Computed values

Q: What does r2SCAN give for Cu3PdO4 (#13)?
A: The magnetization M is 0.00 Bohr magnetons per atom.